Cd4Te3Se (space group Cm) by PBEsol → mean interatomic distance between selenium and its 4 nearest neighbouring atoms 2.679 angstrom, mean interatomic distance between tellurium and its 4 nearest neighbouring atoms 2.801 angstrom